First-principles data

amorphous InZnO_x (In/Zn = 1/1), In atom (bonded to 5 O; 3.82 Å from the defect) at an O vacancy (charge +2; the missing O was bonded to 3 In and 2 Zn; nearest metals In at 2.0 Å, In at 2.4 Å, Zn at 2.5 Å, Zn at 2.7 Å and In at 2.7 Å) by LAK on r2SCAN geometries (remark: such values missed their lab check, which had only other elements; a learned potential made the glass) → indium-115 quadrupolar coupling C_Q -440 MHz
non-crystalline In2O3, In atom (bonded to 4 O and 1 H; to 5 O without the defect; 1.60 Å from the defect) at an O vacancy holding one H (charge +1; as H on metal; the missing O was bonded to 3 In; nearest metals In at 1.6 Å, In at 2.2 Å, In at 2.4 Å, In at 3.1 Å and In at 3.8 Å) by r²SCAN (remark: such values missed their lab check, which had only other elements; a learned potential made the glass; includes a lasting rearrangement of the glass) → indium-115 quadrupolar coupling C_Q 220 MHz, EFG tensor asymmetry 0.80
amorphous oxide with a metal composition of In:Ga:Zn = 1:3:2, In atom (bonded to 4 O; 3.08 Å from the defect) at interstitial H (charge +1; as a hydroxyl; nearest metals Zn at 2.4 Å, Ga at 2.4 Å, In at 2.7 Å, Zn at 3.1 Å and In at 3.1 Å) by r²SCAN (remark: such values missed their lab check, which had only other elements; a learned potential made the glass) → indium-115 quadrupolar coupling C_Q -210 MHz, EFG tensor asymmetry 0.62
amorphous In-Ga oxide (In:Ga = 3:1), In atom (bonded to 5 O; 3.68 Å from the defect) at an O vacancy (charge +2; the missing O was bonded to 3 In; nearest metals In at 2.2 Å, In at 2.3 Å, In at 2.3 Å, In at 3.6 Å and In at 3.6 Å) by HSE06 on r2SCAN geometries (remark: such values missed their lab check, which had only other elements; a learned potential made the glass) → indium-115 quadrupolar coupling C_Q -259 MHz
amorphous InGaZnO4 of low density (4.75 g/cm³), In atom (bonded to 6 O; to 5 O without the defect; 3.86 Å from the defect) at an O vacancy (charge 0; the missing O was bonded to 1 In and 3 Zn; nearest metals Zn at 1.6 Å, In at 1.6 Å, Zn at 2.3 Å, Zn at 3.0 Å and Zn at 3.1 Å) by LAK on r2SCAN geometries (remark: such values missed their lab check, which had only other elements; a learned potential made the glass; includes a lasting rearrangement of the glass) → indium-115 quadrupolar coupling C_Q 283 MHz
amorphous oxide with a metal composition of In:Ga:Zn = 1:2:1, In atom (bonded to 5 O; to 6 O without the defect; 3.68 Å from the defect) at an O vacancy holding one H (charge -1; as H on metal; the missing O was bonded to 3 In and 1 Ga; nearest metals Ga at 2.3 Å, In at 2.3 Å, In at 2.4 Å, In at 2.5 Å and Zn at 3.1 Å) by HSE06 on r2SCAN geometries (remark: such values missed their lab check, which had only other elements; a learned potential made the glass; it may ionize in a larger cell; metals trap two of the electrons, and in HSE06 such forms are almost never as stable as charge +1; includes a lasting rearrangement of the glass) → indium-115 quadrupolar coupling C_Q -191 MHz
amorphous oxide with a metal composition of In:Ga:Zn = 1:1:4, In atom (bonded to 5 O at 2.10 to 2.27 Å), quenched, defect-free, sample ID 3 by r2SCAN with semicore states (remark: such values missed their lab check, which had only other elements; a learned potential made the glass) → indium-115 quadrupolar coupling C_Q -120 MHz
amorphous InGaO_x (In/Ga = 2/1), In atom (bonded to 4 O at 2.02 to 2.21 Å), quenched, defect-free, sample ID 1 by r²SCAN (remark: such values missed their lab check, which had only other elements; a learned potential made the glass) → indium-115 quadrupolar coupling C_Q -376 MHz, EFG tensor asymmetry 0.61
amorphous In-Ga-Zn oxide (In:Ga:Zn = 5:1:3), In atom (bonded to 5 O; 3.99 Å from the defect) at an O vacancy holding one H (charge +1; as H on metal; the missing O was bonded to 2 In, 1 Ga and 1 Zn; nearest metals In at 2.0 Å, In at 2.2 Å, Zn at 2.5 Å, Ga at 2.8 Å and Zn at 3.6 Å) by HSE06 on r2SCAN geometries (remark: such values missed their lab check, which had only other elements; a learned potential made the glass; the structure isn't a minimum in HSE06) → indium-115 quadrupolar coupling C_Q -148 MHz
amorphous In-Ga oxide (In:Ga = 1:5), In atom (bonded to 5 O at 2.07 to 2.37 Å), defect-free, quenched sample 1 by r²SCAN (remark: such values missed their lab check, which had only other elements; a learned potential made the glass) → indium-115 quadrupolar coupling C_Q 395 MHz, EFG tensor asymmetry 0.21
amorphous oxide with a metal composition of In:Ga:Zn = 10:1:1, In atom (bonded to 5 O at 2.07 to 2.31 Å), quenched, defect-free, sample ID 4 by HSE06 on r2SCAN geometries (remark: such values missed their lab check, which had only other elements; a learned potential made the glass) → indium-115 quadrupolar coupling C_Q -169 MHz
amorphous InGaO_x (In/Ga = 1/1), In atom (bonded to 5 O; 2.97 Å from the defect) at interstitial H (charge -1; as H on metal; nearest metals In at 1.8 Å, Ga at 2.3 Å, Ga at 2.9 Å, In at 3.0 Å and Ga at 3.2 Å) by r²SCAN (remark: such values missed their lab check, which had only other elements; a learned potential made the glass; usually not the lowest form at this charge) → indium-115 quadrupolar coupling C_Q -218 MHz, EFG tensor asymmetry 0.55
amorphous oxide with a metal composition of In:Ga:Zn = 2:1:1, In atom (bonded to 4 O; to 6 O without the defect; 2.68 Å from the defect) at an O vacancy (charge +2; the missing O was bonded to 2 In and 1 Ga; nearest metals In at 2.2 Å, Ga at 2.7 Å, Zn at 2.7 Å, In at 2.7 Å and Zn at 3.0 Å) by r²SCAN (remark: such values missed their lab check, which had only other elements; a learned potential made the glass) → indium-115 quadrupolar coupling C_Q 265 MHz, EFG tensor asymmetry 0.70
amorphous InZnO_x (In/Zn = 5/1), In atom (bonded to 5 O; 3.87 Å from the defect) at interstitial H (charge +1; as a hydroxyl; nearest metals Zn at 2.6 Å, In at 2.7 Å, Zn at 2.8 Å, In at 2.9 Å and In at 3.2 Å) by HSE06 on r2SCAN geometries (remark: such values missed their lab check, which had only other elements; a learned potential made the glass) → indium-115 quadrupolar coupling C_Q -154 MHz
amorphous oxide with a metal composition of In:Ga:Zn = 5:1:6, In atom (bonded to 5 O at 2.10 to 2.24 Å), quenched, defect-free, sample ID 1 by r2SCAN with semicore states (remark: such values missed their lab check, which had only other elements; a learned potential made the glass) → indium-115 quadrupolar coupling C_Q 350 MHz
amorphous In-Ga-Zn oxide (In:Ga:Zn = 3:2:1), In atom (bonded to 5 O; to 6 O without the defect; 3.69 Å from the defect) at interstitial H (charge -1; as a hydroxyl; nearest metals Zn at 2.6 Å, Ga at 2.6 Å, In at 2.8 Å, Ga at 2.9 Å and Zn at 3.3 Å) by r²SCAN (remark: such values missed their lab check, which had only other elements; a learned potential made the glass; metals trap two of the electrons, and in HSE06 such forms are almost never as stable as charge +1; includes a lasting rearrangement of the glass) → indium-115 quadrupolar coupling C_Q 341 MHz, EFG tensor asymmetry 0.81
amorphous oxide with a metal composition of In:Ga:Zn = 3:1:1, In atom (bonded to 5 O; to 6 O without the defect; 2.19 Å from the defect) at an O vacancy (charge +2; the missing O was bonded to 3 In; nearest metals In at 2.1 Å, In at 2.2 Å, In at 2.3 Å, In at 3.2 Å and In at 3.3 Å) by HSE06 on r2SCAN geometries (remark: such values missed their lab check, which had only other elements; a learned potential made the glass) → indium-115 quadrupolar coupling C_Q -268 MHz
amorphous oxide with a metal composition of In:Ga:Zn = 2:1:2, In atom (bonded to 6 O; to 5 O without the defect; 3.35 Å from the defect) at interstitial H (charge -1; as a hydroxyl; nearest metals Ga at 2.3 Å, In at 2.4 Å, In at 2.6 Å, Zn at 2.7 Å and In at 2.9 Å) by HSE06 on r2SCAN geometries (remark: such values missed their lab check, which had only other elements; a learned potential made the glass; metals trap two of the electrons, and in HSE06 such forms are almost never as stable as charge +1) → indium-115 quadrupolar coupling C_Q -295 MHz
amorphous oxide with a metal composition of In:Ga:Zn = 3:1:2, In atom (bonded to 5 O at 2.08 to 2.31 Å), quenched, defect-free, sample ID 6 by r2SCAN with semicore states (remark: such values missed their lab check, which had only other elements; a learned potential made the glass) → indium-115 quadrupolar coupling C_Q 243 MHz
amorphous oxide with a metal composition of In:Ga:Zn = 4:1:1, In atom (bonded to 6 O; 3.17 Å from the defect) at interstitial H (charge +1; as a hydroxyl; nearest metals Zn at 2.3 Å, In at 2.6 Å, Ga at 2.7 Å, In at 2.7 Å and In at 2.9 Å) by HSE06 on r2SCAN geometries (remark: such values missed their lab check, which had only other elements; a learned potential made the glass; includes a lasting rearrangement of the glass) → indium-115 quadrupolar coupling C_Q -163 MHz
amorphous oxide with a metal composition of In:Ga:Zn = 4:2:3, In atom (bonded to 6 O at 2.09 to 2.23 Å), quenched, defect-free, sample ID 5 by r2SCAN with semicore states (remark: such values missed their lab check, which had only other elements; a learned potential made the glass) → indium-115 quadrupolar coupling C_Q -191 MHz
amorphous oxide with a metal composition of In:Ga:Zn = 1:1:2, In atom (bonded to 6 O at 2.12 to 2.48 Å), quenched, defect-free, sample ID 2 by LAK on r2SCAN geometries (remark: such values missed their lab check, which had only other elements; a learned potential made the glass) → indium-115 quadrupolar coupling C_Q -110 MHz
amorphous InZnO_x (In/Zn = 1/2), In atom (bonded to 5 O; 2.70 Å from the defect) at interstitial H (charge +1; as a hydroxyl; nearest metals Zn at 2.4 Å, Zn at 2.6 Å, Zn at 2.6 Å, In at 2.7 Å and Zn at 2.8 Å) by r²SCAN (remark: such values missed their lab check, which had only other elements; a learned potential made the glass) → indium-115 quadrupolar coupling C_Q -283 MHz, EFG tensor asymmetry 0.56